Calculated properties

## Ru1 Sc1 Zn2 [I4/mmm, #139]
r²SCAN results
nearest-neighbour bond length d(Sc–Ru): 2.69 Å
closest Zn–Zn contact distance: 2.69 Å